wolfram in Im-3m, no. 229, substrate-free layer, 0.67 nm thick, parallel to the (110) plane, 3 ML thick / PBEsol on rescaled r2SCAN geometries (remark: not checked against measurements) / energy per atom relative to the bulk crystal at 0 K 1.075 eV per atom / (E − E_bulk)/A at 0 K (A the nominal surface area) 3.67 J m-2
gas-phase ion-pair formation e⁻ + CuCp(NH3) → Cu(NH3)⁺ + Cp⁻ + e⁻ / r2SCAN-D4//ωB97X-D3(BJ) (remark: not checked against measurements) / thermodynamic threshold (T = 0 K) 7.55 eV
reaction Mo(Cp)* + H* → Mo* + CpH* on Mo(111) / RPBE//rev-vdW-DF2 (remark: this method puts whole depositions too far uphill) / reaction energy E_rxn, non-interacting separate adsorbates 1.51 eV
water-induced splitting of the Si–N linkage of Si(NH2)3-NH2 (a molecular model of silicon nitride) in aqueous media, +3 explicit H2O, pure H2O, associative / LC-ωPBE-D3(BJ)/SMD//B3LYP-D4 (remark: this method missed its lab check) / Gibbs free energy of association of the separated reactants into the reactant complex at 25 °C 9.3 kJ/mol / free energy of the Si–O bond-forming transition state TS1 relative to the isolated reactants at 25 °C 72.1 kJ/mol / G(first intermediate, adduct) − G(separated reactants) at 25 °C -10.8 kJ/mol / ΔG(separated reactants → adduct Int2) at 25 °C -8.1 kJ/mol / relative free energy of TS2 at 25 °C (Si-N cleavage, separated reactants taken as zero) -5.5 kJ/mol / free energy of the product complex with respect to the isolated reactants at 25 °C -67.0 kJ/mol
short-circuited Pt(111)/wurtzite Al0.67Sc0.33N(0001)/Pt(111) capacitor, 8 cation planes thick, ordered alloy with zigzag chains of the rarer cation, fcc Pt strained to fit the film, abrupt single-domain model, with 1/3 N added for each outermost cation at its top interface, polarized toward the top interface, at the interface that the polarization points away from / r2SCAN+rVV10 (remark: not checked against measurements) / height of the first electrode layer above the film's outermost cations 2.58 Å / interface-plane rumpling on the electrode side 0.38 Å / net charge of the nearer electrode half by Bader partitioning, normalised to interface area 0.62 e/nm² / average Bader charge of the film's outermost N atoms -1.82 e / furthest extent of the film's nitrogen beyond its last cation layer towards the electrode 0.50 Å
Ru_4 on clean α-Al2O3(0001), most stable structure located, not reacted with the substrate / DFT (PBEsol) (remark: the same calculation in r2SCAN+rVV10 missed its lab check; the flat form isn't level) / E_b = [n E_adatom/slab − E_cluster/slab − (n − 1) E_slab]/n 2.53 eV / reaction energy for cluster(N) → cluster(N−1) + isolated adatom, all adsorbed 3.95 eV / per-atom energy with the bulk metal as zero 3.03 eV / E_b = (E_slab + n E_atom − E_cluster/slab)/n 4.74 eV / energy to split into supported clusters of 2 and 2 atoms 3.59 eV
gas-phase reaction BBr3(thf) → BBr3 + THF, thf: tetrahydrofuran / a collision-limit estimate on r2SCAN-D4//PBE0-D3(BJ) (remark: not checked against measurements; at the collision or kT/h limit) / log10(k∞,max/s⁻¹) at 400 °C 13.1
clean NiSi(010) surface (indexed in Pnma with b as the shortest axis), surface Ni atom (bonded to 6 Si, and to Zn of the adsorbate; 1.4 Å below the adsorbate-free surface's top heavy atom) beside reacted ZnEt2 (split into C2H5Zn (on Ni and Si) and C2H5 (on Si)), θ = 0.44 nm⁻² / r2SCAN ΔSCF on r2SCAN+rVV10 geometries (remark: its lab check passed, but had no case like this; the thin slab distorts; the surface is metastable, as it has a lower form; other products may be lower) / Ni 2p3/2 chemical shift referenced to the substrate's own Ni 2p3/2 line -0.30 eV / ΔBE_initial(Ni 2p3/2) vs. substrate peak -0.24 eV / relaxation contribution to the Ni 2p3/2 chemical shift with respect to the substrate peak -0.06 eV
non-crystalline In–Ga–Zn oxide with [In]:[Ga]:[Zn] = 1:2:1, O atom (bonded to 1 In and 2 Ga; 3.25 Å from the defect) at an O vacancy holding two H (charge +2; as one H on metal and a hydroxyl; the missing O was bonded to 1 In, 2 Ga and 1 Zn; nearest metals Ga at 1.7 Å, Ga at 2.2 Å, In at 2.4 Å, Zn at 2.5 Å and Zn at 3.6 Å) / DFT (r2SCAN) (remark: such values missed their lab check; a learned potential made the glass) / ¹⁷O quadrupolar coupling constant C_Q 5.34 MHz / EFG asymmetry parameter η 0.64
hydrogen-passivated silicon (001) 2×1 surface at −3.0% strain parallel to the surface, reaction PH3(g) + H* → PH2* + H2(g) (exchange with a surface group; the two bonds swap partners) at a surface Si atom, periodic surface cell, 2.22 nm² / ωB97M-V//r2SCAN+rVV10 (remark: not checked against measurements) / adsorption energy before reaction, E(adsorbed) − E(separated) -0.23 eV / E_rxn (separated products vs. separated reactants) -0.21 eV / reaction energy from separated reactants to adsorbed products, before desorption -0.25 eV / desorption energy of the gas-phase product 0.03 eV
RhBi2 in P21/c, r2SCAN structure, axes b < a < c / HSE06 + Boltzmann transport with a constant mean free path (remark: not checked against measurements) / transverse orbital magnetoresistance Δρ/ρ at Bλ = 100 T nm (averaged over three axes) 2.6 % / transverse orbital magnetoresistance Δρ/ρ at Bλ = 1000 T nm (averaged over three axes) 130 % / longitudinal orbital magnetoresistance Δρ/ρ at Bℓ = 100 T nm, averaged over three axes 0.83 % / longitudinal orbital magnetoresistance Δρ/ρ at Bℓ = 1000 T nm, averaged over three axes 16 %
periclase (magnesia), point defect Cr_i / r2SCAN with HSE06 band edges (remark: a lower state may be missing) / max. stable charge state q 3 e / lowest stable charge state 0.00 e
isolated neutral He–Sb atom pair, lowest state found, E(AB) − E(A) − E(B) / scalar-relativistic PBE0 (remark: not checked against measurements) / energy relative to the separated atoms at R = 0.8 Å 58.06 eV / energy relative to the separated atoms at R = 0.9 Å 36.95 eV / energy relative to the separated atoms at R = 1 Å 23.71 eV / energy relative to the separated atoms at R = 1.1 Å 15.44 eV / energy relative to the separated atoms at R = 1.2 Å 10.28 eV / energy relative to the separated atoms at R = 1.3 Å 7.054 eV
Ge–O bond cleavage in GeCl3-OGeH3 (a cluster model of GeO2) by H2O2 in aqueous solution with the reagent's O–O bond left intact, 3 added explicit waters, c(etchant) = 1 mol/L, along the associative path / ωB97M-V/SMD//B3LYP-D4 (remark: this method missed its lab check) / gas-phase electronic energy component of the Gibbs free energy of activation at 25 °C -24.4 kJ/mol / solvation part of ΔG_act (continuum model, T = 25 °C) 16.1 kJ/mol / ZPE contribution to ΔG‡ at 25 °C 6.9 kJ/mol / thermal enthalpy component of the free energy barrier at 25 °C -3.7 kJ/mol / −TΔS‡ at 25 °C 65.0 kJ/mol
amorphous HfO2 on single-layer MoS2, mean line of the regular Hf atoms inside the amorphous HfO2 in a stack / PBEsol on HSE06+D3(BJ) geometries (remark: one small model of the interface; the frozen core made Hf's shifts 21% too large in test molecules) / spread (standard deviation) of initial-state 4f core-level shifts among hafnium atoms 0.25 eV
WS2 (2H polytype, P63/mmc) containing 5.7×10²⁰ Ta atoms per cm³ on 3.12% of its W lattice sites, layered crystal in bulk form, neutral dopant superlattice, r2SCAN+rVV10 cell parameters of the undoped host, SOC excluded / TASK on r2SCAN+rVV10 geometries (remark: not checked against measurements) / no. of itinerant holes per dopant atom 1
antipolar orthorhombic Pbca Hf0.5Zr0.5O2 with a dysprosium cation fraction of 12.5% and a compensating oxygen-vacancy concentration of 3.12% of O sites, fully relaxed, single Hf14Zr14Dy4O62 SQS / r2SCAN+rVV10 / effective CN of Dy 6.7 / mean interatomic distance from Dy to its bonded neighbors 2.295 Å / effective CN of Hf 6.6 / mean interatomic distance from Hf to its bonded neighbors 2.125 Å / effective CN of Zr 6.6 / mean interatomic distance from Zr to its bonded neighbors 2.143 Å
clean Cu(111), reaction [C6H5N]H* + SiH3(NiPr2) → [C6H5N]SiH3* + HNiPr2 (SiH3(NiPr2) = (diisopropylamino)silane) at a full inhibitor layer of aniline (bound by aniline → C6H6N* + ½ H2; 5.4 per nm²), less one molecule per cell,, A = 1.48 nm², P = 10 Pa / transition-state theory on r2SCAN+rVV10 (remark: not checked against measurements; a higher saddle may lie on the way; an unconfirmed saddle; other bonds change too; with estimated vibrations) / Arrhenius activation energy at 250 °C, relative to the adsorbed state 1.64 eV / log10 of the frequency factor for reaction of the adsorbed molecule in s⁻¹ at 250 °C 12.4 / decadic logarithm of the rate coefficient in s⁻¹ for reaction out of the adsorbed state at 250 °C -3.4 / log10 of the reverse rate constant in s⁻¹ at 250 °C 7.4 / log10 of the probability of reaction per gas-surface collision at 250 °C -18.4
gas-phase reaction Ni(MeCp)2 + H2O → Ni(MeCp)(OH) + MeCpH / PBE0-D3(BJ) (remark: not checked against measurements) / ΔH(298 K) of reaction 93.2 kJ/mol / reaction entropy at 298 K and 1 bar 45 J/(mol K)
interstitial F at the coincidence interface of Al3Sc(111) with two sheets of graphene, one solute per 0.87 nm² of interface, 3:16 surface-cell match, rotation angle 30°, graphene under 1.8% and 1.8% in-plane strain / rev-vdW-DF2 (remark: the same calculation in r2SCAN missed its lab check; an idealized interface, with no sites tried inside the graphene) / ΔW_sep per solute atom (Rice-Wang), solute on the Al3Sc fracture surface, negative for embrittlement -0.14 eV
S-covered Ru(0001) at a coverage of 4.0 S atoms/nm², starting from the clean surface, reaction H2S(g) → S(surface) + H2(g), 0.76 nm^2 surface supercell / r2SCAN+rVV10 (remark: this method missed its lab check) / mean reaction energy between zero coverage and this coverage -2.86 eV
amorphous In-Ga-Zn oxide (In:Ga:Zn = 10:1:1), In atom (neighbours O at 2.12, 2.13, 2.15, 2.19 and 2.37 Å; nearest metal In at 3.38 Å; 2.23 Å from the defect) at an O vacancy (charge +1; the missing O was bonded to 3 In; nearest metals In at 1.7 Å, In at 2.2 Å, In at 2.3 Å, In at 3.2 Å and In at 3.6 Å) / DFT (r2SCAN) (remark: not checked against measurements; a learned potential made the glass; this method's Ga and In couplings were 30 to 70% too small in two measured radicals; the isotropic part lacks core polarization; this form is never the stable one in HSE06) / isotropic hyperfine parameter a for In-115 212 MHz / ¹¹⁵In hyperfine coupling tensor principal component (smallest in magnitude) 194 MHz / middle eigenvalue of the In-115 hyperfine matrix (ordered by magnitude) 196 MHz / ¹¹⁵In HFCC (largest-magnitude principal component) 245 MHz
AlH3(N(CH3)3) adsorbed on Al-terminated θ-CuAl2(001) precovered with 2.2 dmap per nm², 1.83 nm² cell, dmap: 1-dimethylamino-2-propoxide / rev-vdW-DF2 (remark: this method missed its lab check on clean surfaces; the surface itself rearranges) / surface binding energy of the adsorbate, E_b (negative if bound) -0.98 eV
aqueous conversion of [MgF(OH)(H2O)4] (distorted octahedral, singlet) to [MgF(OH)(H2O)2] (tetrahedral, singlet), H₂O(l) used to balance the equation / PBE0-D3(BJ)/SMD//B3LYP-D4 with no outer waters (remark: not checked against measurements) / standard-state Gibbs free energy change (25 °C) -6.8 kJ/mol